{"compound": "Ca2SiO4 (dicalcium silicate)", "space_group": "C2/c", "system": "(001) face, 11.9 Å thin film", "method": "r2SCAN meta-GGA", "surface energy per unit area [J/m2]": 0.80}
{"compound": "Ba2MgUO6", "space_group": "Fm-3m", "system": "F substitutional on O, substitution level 1/18", "method": "DFT (PBEsol)", "lattice parameter a [Å]": 8.359, "⟨d⟩ from the doped site to its 2 NNs [Å]": 2.187, "relative change in mean atomic volume [%]": 0.712}